| crystal | space group | theory | result |
|---|---|---|---|
| hexagonal Lu6PdIn2 | P-62m | PBEsol | formation energy from the elements -0.43 eV/atom |
| orthorhombic ordered Cd0.75Mg0.25S0.5Te0.5 | Pmm2 | BLYP+D3 | electron band mass 0.11 m_e |